DFT results

amorphous indium gallium oxide with an atomic In:Ga ratio of 1:1, O atom (bonded to 3 In and 1 Ga; 3.32 Å from the defect) at an O vacancy with one H 2.1 Å away (charge -1; as H on metal; the missing O was bonded to 1 In and 2 Ga; the metals nearest to the vacant site are Ga at 1.4 Å, In at 1.7 Å, Ga at 2.5 Å, Ga at 3.4 Å and Ga at 3.4 Å); LAK on r2SCAN geometries (remark: such values missed their lab check; a learned potential made the glass; the structure isn't a minimum in HSE06; metals trap two of the electrons, and in HSE06 such forms are almost never as stable as charge +1); ¹⁷O quadrupole coupling constant (C_Q): -3.50 MHz
amorphous Ga-Zn oxide (Ga:Zn = 5:1), O atom (bonded to 3 Ga at 1.85 to 1.88 Å), defect-free, quenched sample 6; LAK on r2SCAN geometries (remark: such values missed their lab check; a learned potential made the glass); ¹⁷O quadrupole coupling constant (C_Q): 5.53 MHz
amorphous gallium zinc oxide with an atomic Ga:Zn ratio of 1:5, O atom (bonded to 4 Zn at 1.95 to 2.08 Å) (the higher in coupling of 2 such), undefected host, quenched structure no. 4; LAK on r2SCAN geometries (remark: such values missed their lab check; a learned potential made the glass); ¹⁷O quadrupole coupling constant (C_Q): 2.06 MHz
amorphous In-Ga-Zn oxide (In:Ga:Zn = 1:2:1), O atom (bonded to 1 In and 2 Ga at 1.85 to 2.08 Å), defect-free, quenched sample 5; LAK on r2SCAN geometries (remark: such values missed their lab check; a learned potential made the glass); ¹⁷O quadrupole coupling constant (C_Q): 5.91 MHz
amorphous indium gallium oxide with an atomic In:Ga ratio of 3:1, O atom (bonded to 4 In; 2.79 Å from the defect) at interstitial H (charge +1; as a hydroxyl; nearest metals In at 2.4 Å, In at 2.4 Å, In at 2.8 Å, In at 2.9 Å and In at 2.9 Å); HSE06 on r2SCAN geometries (remark: such values missed their lab check; a learned potential made the glass); ¹⁷O quadrupole coupling constant (C_Q): -2.34 MHz
In-Ga-Zn oxide (amorphous, 1:4:1 metal atomic ratio), O atom (bonded to 2 Ga and 2 Zn at 1.93 to 2.15 Å), undefected host, quenched structure no. 5; r2SCAN with semicore states (remark: such values missed their lab check; a learned potential made the glass); ¹⁷O quadrupole coupling constant (C_Q): -2.02 MHz
amorphous Ga2O3, O atom (neighbours Ga at 1.88 Å (which has 4 O), Ga at 1.91 Å (4 O), Ga at 2.20 Å (5 O), Ga at 2.20 Å (6 O); 3.96 Å from the defect) at an O vacancy holding one H (charge +1; as H on metal; the missing O was bonded to 3 Ga; nearest metals Ga at 1.8 Å, Ga at 2.1 Å, Ga at 2.4 Å, Ga at 3.2 Å and Ga at 3.5 Å); r²SCAN (remark: such values missed their lab check; a learned potential made the glass); ¹⁷O quadrupole coupling constant (C_Q): -4.80 MHz; EFG tensor asymmetry: 0.34
amorphous In-Zn oxide (In:Zn = 2:1), O atom (bonded to 4 In; 2.95 Å from the defect) at an O vacancy (charge 0; the missing O was bonded to 3 In and 1 Zn; nearest metals In at 1.2 Å, In at 2.2 Å, In at 2.4 Å, Zn at 2.6 Å and In at 3.6 Å); r²SCAN (remark: such values missed their lab check; a learned potential made the glass; it may ionize in a larger cell); ¹⁷O quadrupole coupling constant (C_Q): 1.28 MHz; EFG tensor asymmetry: 0.44
amorphous Ga-Zn oxide (Ga:Zn = 1:1), O atom (bonded to 1 Ga and 2 Zn; 2.97 Å from the defect) at interstitial H (charge -1; as H on metal; nearest metals Zn at 1.7 Å, Zn at 1.7 Å, Ga at 2.6 Å, Ga at 3.0 Å and Zn at 3.4 Å); r²SCAN (remark: such values missed their lab check; a learned potential made the glass; the structure isn't a minimum in HSE06; usually not the lowest form at this charge); ¹⁷O quadrupole coupling constant (C_Q): 5.34 MHz; EFG tensor asymmetry: 0.51
amorphous In-Zn oxide (In:Zn = 5:1), O atom (bonded to 4 In; 3.04 Å from the defect) at an O vacancy holding two H (charge +2; as one H on metal and a hydroxyl; the missing O was bonded to 2 In and 1 Zn; nearest metals Zn at 1.8 Å, In at 2.2 Å, In at 2.5 Å, In at 3.4 Å and In at 3.4 Å); LAK on r2SCAN geometries (remark: such values missed their lab check; a learned potential made the glass); ¹⁷O quadrupole coupling constant (C_Q): 1.96 MHz
amorphous In-Ga oxide (In:Ga = 1:5), O atom (bonded to 3 Ga; 3.46 Å from the defect) at an O vacancy (charge +2; the missing O was bonded to 3 Ga; nearest metals Ga at 1.9 Å, Ga at 2.2 Å, Ga at 2.8 Å, Ga at 3.0 Å and Ga at 3.3 Å); r²SCAN (remark: such values missed their lab check; a learned potential made the glass; includes a lasting rearrangement of the glass); ¹⁷O quadrupole coupling constant (C_Q): 5.89 MHz; EFG tensor asymmetry: 0.47
amorphous indium zinc oxide with an atomic In:Zn ratio of 1:5, O atom (bonded to 4 Zn; 3.32 Å from the defect) at an O vacancy holding one H (charge +1; as H on metal; the missing O was bonded to 4 Zn; nearest metals Zn at 1.9 Å, Zn at 1.9 Å, Zn at 2.1 Å, Zn at 2.6 Å and Zn at 3.2 Å); r²SCAN (remark: such values missed their lab check; a learned potential made the glass); ¹⁷O quadrupole coupling constant (C_Q): -2.57 MHz; EFG tensor asymmetry: 0.41